Within PBE, Fe2Co3Ga (P4/mmm) (+3% biaxial strain in the (100) plane) is found to have a density of states within about 0.2 eV of the Fermi energy of 0.489 states/eV per atom, a spin polarisation in the vicinity of the Fermi level of -26.25 % and a max. atomic spin moment ms of 2.784 μ_B.
Within optB88-vdW, tetragonal TaSbS5 (#107) (at 20 GPa) is found to have a density of states within about 0.2 eV of the Fermi energy of 0.545 states/eV per atom.
orthorhombic MgScGe2 (#38) (+1.6% isotropic strain within the (001) plane) was studied in LDA, where its density of states within about 0.2 eV of the Fermi energy equals 0.471 states/eV per atom and its avg. Fermi velocity vF equals 4.038 10⁵ m/s.
orthorhombic Nb3MoRu4 (#47) (at 20 GPa) was studied in LAK, where its density of states within about 0.2 eV of the Fermi energy equals 1.119 states/eV per atom.